{"compound": "clean Ir(111)", "system": "surface Ir atom (bonded to 9 Ir, and to Ta of the adsorbate; 0.1 Å above the adsorbate-free surface's top heavy atom) beside intact adsorbed TaF5, adsorption density 0.98 nm⁻²", "method": "r2SCAN on r2SCAN+rVV10 geometries", "initial-state Bader charge of Ir (no core hole) [e]": -0.42, "Bader charge on Ir in the core-hole state, including the charge of the hole [e]": -0.54}
{"compound": "hexagonal Pd₂Si", "space_group": "P6̄2m", "system": "migration of the Ir interstitial", "method": "r²SCAN", "Bader charge of Ir in the lowest-energy configuration [e]": -1.47, "μ(Ir) in the lowest-energy state [Bohr magnetons]": 0, "ΔV_rel (ground state) [Å3]": 18.3, "closest Ir-Si contact in the lowest-energy structure [angstrom]": 2.32, "closest Ir-Pd contact in the lowest-energy structure [angstrom]": 2.75}